{"compound": "amorphous Al2O3 layer on beta-Ga2O3(-201)", "system": "O atom (bonded to 3 Al at 1.75 to 1.85 Å; 1.1 Å into the amorphous Al2O3 from the interface) in a stack", "method": "HSE06 ΔSCF", "remark": "atoms' shifts narrowly missed their lab check; one small model of the interface; the glass has partly ordered; includes this model's interface dipole", "O 1s XPS chemical shift from the mean line in the interior of the β-Ga2O3 layer [eV]": 0.78}
{"compound": "InGaZnO4", "space_group": "P2/m, no. 10", "system": "vacancy–hydrogen complex (V_{In}–H_{i}), Ga and Zn ordered in rows, charge -2, on the In site with 6 O at 2.15 to 2.21 Å, atom: O with 1 Zn at 1.89 Å and 2 In at 2.06 Å, 2.4 Å from the defect", "method": "HSE06 ΔSCF on r2SCAN geometries", "remark": "such values missed their lab check", "oxygen 1s core-electron binding energy minus its value at the same site in the defect-free lattice [eV]": -1.64, "O 1s core-level binding energy shift relative to the average over O sites in the perfect crystal [eV]": -1.88}